crystal	symmetry	case	method	remark	result
single Fe atom on freestanding pristine monolayer TaS<sub>2</sub> in the 1H phase	-	-	r²SCAN+rVV10 on rev-vdW-DF2 geometries	not checked against measurements; assumes that the spin changes freely; noisy, as this method makes the sheet falsely magnetic	through-sheet diffusion barrier from where the atom lands 2.85 eV
alpha-Al<sub>2</sub>O<sub>3</sub>	-	iridium-for-aluminum substitution (Ir<sub>Al</sub>), M<sub>tot</sub> = 3 μ_B at q = +3, M<sub>tot</sub> = 2 μ_B at q = +2	DD-r²SCAN	-	mass-weighted lattice relaxation ΔQ between the +3 and +2 charge states 1.09 amu^½ Å; peak atomic displacement for the +3/+2 charge-state pair 0.10 Å
w-AlN	-	palladium-for-aluminum substitution (Pd<sub>Al</sub>)	r2SCAN meta-GGA	-	Bader charge on Pd for defect charge state q = +2 0.99 e; Bader charge on Pd for defect charge state q = +1 0.87 e; Bader charge on Pd for defect charge state q = 0 0.75 e; Bader charge on Pd for defect charge state q = -1 0.54 e; Bader charge on Pd for defect charge state q = -2 0.17 e; Bader charge on Pd for defect charge state q = -3 -0.29 e
tetragonal (P42/nmc) Hf0.5Zr0.5O2	-	stress-free, one quasi-random Hf16Zr16O64 cell	r²SCAN+rVV10	-	smallest pseudocubic lattice constant 5.064 Å; intermediate pseudocubic lattice constant 5.064 Å; largest pseudocubic lattice parameter 5.190 Å
amorphous InGaZnO<sub>4</sub> cooled from the melt at 270 K/ps	-	O atom (bonded to 1 In, 1 Ga and 1 Zn; 3.69 Å from the defect) at an O vacancy holding one H (charge +1; as H on metal; the missing O was bonded to 1 In, 1 Ga and 2 Zn; nearest metals Ga at 1.9 Å, Zn at 2.0 Å, In at 2.1 Å, Zn at 2.6 Å and Ga at 3.5 Å)	r2SCAN meta-GGA	such values missed their lab check; a learned potential made the glass	C_Q (e²qQ/h) of ¹⁷O 5.09 MHz; EFG asymmetry parameter η 0.44
amorphous Si<sub>3</sub>N<sub>4</sub> film surface with NH<sub>2</sub> and NH site densities of 4.3 and 4.3 nm⁻², respectively	-	reaction [C5H7O2]* + Mo(PhEt)2 → [C5H7O2]Mo(PhEt)* + PhEt (Mo(PhEt)2 = bis(ethylbenzene)molybdenum) at a full inhibitor layer of acetylacetone (enol) (bound by Hacac + NH2* → C5H7O2* + NH3; 3.4 per nm²), 10 Pa gas pressure, 1.16 nm² cell	transition-state theory on rev-vdW-DF2//r²SCAN+rVV10	not checked against measurements; from a constrained structure, not a true saddle; its edge-sharing tetrahedra may be unusually reactive; one patch of a glass that a learned potential made; the products lie above the transition state; the slab has a lower form; with estimated vibrations	Arrhenius activation energy of the surface reaction starting from the adsorbed state at 250 °C 1.84 eV; log10 of the rate constant from the adsorbed state in s⁻¹ at 250 °C -6.2; log10 of the reaction probability at 250 °C -18.6
aqueous cleavage of the Si-O bond of Si(CH2SiH3)(OH)2-OSiH3 (a cluster model of a low-k film or a silane's monolayer) by H3PO4	-	plus 3 explicit H2O, etchant conc. 1 M, proceeding associatively on a path other than the lowest found	ωB97M-V/SMD//B3LYP-D4	this method missed its lab check	overall free-energy barrier ΔG‡ (25 °C, largest climb from the reactants or any earlier minimum) 89.9 kJ/mol
Ru (0001), bare	-	reaction phenol → C6H5O* + H* (by C-H scission), 10 Pa gas pressure, 1.01 nm² cell	transition-state theory on rev-vdW-DF2//r²SCAN+rVV10	this method missed its lab check on sticking probabilities; assumes that the H is carried off; with estimated vibrations	log10(net TOF / s⁻¹) at 150 °C, without competing reactions 4.3; log10(net TOF / s⁻¹) at 250 °C, without competing reactions 4.4; log10(net TOF / s⁻¹) at 350 °C, without competing reactions 4.3; log10(net TOF / s⁻¹) at 450 °C, without competing reactions 4.3
an O vacancy in amorphous In-Ga oxide (In:Ga = 1:5)	-	180-atom sample no. 6	DD-PBE0 + transition-state theory with r²SCAN prefactors	a learned potential made the glass; not checked against measurements; corrected for the glass's own relaxation	log₁₀ D<sub>eff</sub> (cm² s⁻¹) at 100 °C, accounting for trapping in charge state 0, with the Fermi level at the conduction-band minimum -46.2; log₁₀ D<sub>eff</sub> (cm² s⁻¹) at 200 °C, accounting for trapping in charge state 0, with the Fermi level at the conduction-band minimum -36.5; log₁₀ D<sub>eff</sub> (cm² s⁻¹) at 300 °C, accounting for trapping in charge state 0, with the Fermi level at the conduction-band minimum -30.2; log₁₀ D<sub>eff</sub> (cm² s⁻¹) at 400 °C, accounting for trapping in charge state 0, with the Fermi level at the conduction-band minimum -25.8
CaF2	Fm-3m	O on F's site, in its lowest form at each charge	r2SCAN meta-GGA	a doubtful state; not checked against measurements	(+/0) thermodynamic transition level above the valence band edge 0.95 eV; dε(+1/0)/dP, referenced to the VBM -32 meV/GPa; d(E<sub>C</sub> − E<sub>T</sub>)/dp, +1/0 level 99 meV/GPa
cation-codoped polar orthorhombic ZrO<sub>2</sub> containing La (6.25% of cation sites) and Nb (6.25% of cation sites)	-	cell and ions relaxed to zero stress, single Zr<sub>28</sub>La<sub>2</sub>Nb<sub>2</sub>O<sub>64</sub> SQS cell	r²SCAN+rVV10	-	volume per cation 34.51 Å^3; mean polar off-site displacement of the anion sublattice from fluorite 0.280 Å
process SiOF(g) + e⁻ → SiF(g) + O⁺(g) + 2e⁻	-	-	CCSD(T)//ωB97X-D3(BJ)	not checked against measurements	thermodynamic threshold energy at 0 K 19.13 eV
lone Cu adatom on an In-doped Cu(111) surface (1/4 of top-layer sites substituted)	-	-	r²SCAN+rVV10	the added element's arrangement is assumed	nearest-neighbour distance to Cu at the saddle point for the most facile hop 2.22 Å; height above the topmost atom of the clean surface at the saddle point of the lowest-barrier hop 1.24 Å; q<sub>Bader</sub> at the saddle point of the easiest hop 0.00 e; absolute Hirshfeld spin moment of the adatom at the saddle point of the easiest hop 0.00 μ_B
aqueous [TaF5(H2O)2]	-	capped octahedral, singlet	ωB97M-V/SMD//B3LYP-D4 with no outer waters	-	smallest Ta–F Wiberg bond index (WBI) 0.66; maximum Ta–F Wiberg bond index 0.73; Ta–OH2 Wiberg bond index 0.34
amorphous gallium zinc oxide with an atomic Ga:Zn ratio of 1:1	-	O atom (neighbours Ga at 1.82 Å (which has 4 O), Ga at 1.89 Å (3 O), Ga at 1.93 Å (5 O); 2.98 Å from the defect) at an O vacancy holding one H (charge 0; as H on metal; the missing O was bonded to 2 Ga and 2 Zn; nearest metals Ga at 1.6 Å, Ga at 1.7 Å, Zn at 2.1 Å, Zn at 2.4 Å and Zn at 2.9 Å)	HSE06 on r²SCAN geometries	a learned potential made the glass; this form is never the stable one in HSE06	s-orbital spin population in the atom's PAW sphere 0.004 electrons; n<sub>p</sub>↑ − n<sub>p</sub>↓ within the atomic PAW sphere 0.037 electrons
surface reaction CH<sub>3</sub>CH<sub>2</sub>OH_ads → CH<sub>3</sub>CHOH_ads + H_ads on single-crystal W(110)	-	-	rev-vdW-DF2	this method missed its lab check	intrinsic activation energy of the surface step, from the adsorbed reactant 0.66 eV; apparent activation energy relative to the gas-phase reactant -0.30 eV